{"compound": "monoclinic ZrTaSi4", "space_group": "P2", "method": "r2SCAN meta-GGA", "remark": "doubtful: a label or description may not fit the structure that was computed", "average distance from the Ta site to its first coordination shell [angstrom]": 2.866}
{"compound": "Ta3Si4C5Ge2", "space_group": "Cm", "method": "DFT (PBEsol)", "average distance from the Ta site to its first coordination shell [angstrom]": 2.337}